Within r²SCAN, half-Heusler NbIrGe (#216) is found to have a bulk modulus of 206 GPa.